DFT results

When BaPbTi₂O₆ in #156 is calculated with r2SCAN, the heat of formation is -3.0 eV atom⁻¹.
When lead(II) oxide in #129 is calculated with r2SCAN, the heat of formation is -1.2 eV atom⁻¹. In the lab, it shows a formation enthalpy of -52.4 kcal/mol (red, II).
When ScTi₄Ni₄CuSn₅ in #160 is calculated with HSE06, the heat of formation is -0.6 eV atom⁻¹.
When Cu₃Au₃Ta₂Te₈ in #160 is calculated with HSE06, the heat of formation is -0.4 eV atom⁻¹.
When KYCu₂P₂ in #164 is calculated with r²SCAN+rVV10, the heat of formation is -0.9 eV atom⁻¹.
When BaZnBe₂(BO₃)₂F₂ in #147 is calculated with HSE06, the heat of formation is -2.8 eV atom⁻¹.
We ran r2SCAN on D03 Fe₃Ni and found that its heat of formation is 0.0 eV atom⁻¹.
When ordered In₀.₄Al₀.₆As in #44 is calculated with r²SCANh, the heat of formation is -0.6 eV atom⁻¹.
When PbBi(OH)Te2·2H2O in Cm is calculated with optB86b-vdW, the heat of formation is -0.8 eV atom⁻¹.
We ran r²SCANh on NaLiMg(O₂)₂ in #74 and found that its heat of formation is -1.3 eV atom⁻¹.
When Ca₂Zn₁₇ in #166 is calculated with r2SCAN, the heat of formation is -0.2 eV atom⁻¹.
When Gd₂MnN₂ in #139 is calculated with r2SCAN, the heat of formation is -1.4 eV atom⁻¹.
We ran r2SCAN on SrCu2Si2 in I4/mmm and found that its heat of formation is -0.4 eV atom⁻¹.
We ran r2SCAN on zinc oxide and found that its heat of formation is -1.6 eV atom⁻¹. Measurements on it find a formation enthalpy of -1.803 eV/atom (zincite, 298 K).
When LiMgTi₂VC₂O₃ in #160 is calculated with r2SCAN, the heat of formation is -2.0 eV atom⁻¹.
We ran r2SCAN on vanadium antimonate in #15 and found that its heat of formation is -2.0 eV atom⁻¹.
When Bi3Fe2GaO9 in Cc is calculated with r²SCAN+U, the heat of formation is -1.6 eV atom⁻¹.
When wolframite-type scandium tantalate (spin-unpolarized) is calculated with r²SCAN+U, the heat of formation is -3.6 eV atom⁻¹.
We ran r²SCAN+rVV10 on cesium iodate in #160 and found that its heat of formation is -1.1 eV atom⁻¹. In experiments on CsIO3 (phase not stated), the formation enthalpy is -526.3 kJ/mol (298 K).
When CaSiTeO₆ in #182 is calculated with r2SCAN, the heat of formation is -2.3 eV atom⁻¹.
When ZrNi2BeBC in I4mm is calculated with r2SCAN, the heat of formation is -0.4 eV atom⁻¹.
We ran PBEsol on YSc₃ in #63 and found that its heat of formation is 0.0 eV atom⁻¹.
When Ta6Nb4O7 in I4/mmm is calculated with r2SCAN, the heat of formation is -1.8 eV atom⁻¹.
We ran r²SCAN+rVV10 on c-titanium disulfide (spin-unpolarized) and found that its heat of formation is -1.5 eV atom⁻¹. As measured, TiS2 (A (low-temperature solid), P-3m1) has a formation enthalpy of -407.1 kJ/mol (298 K).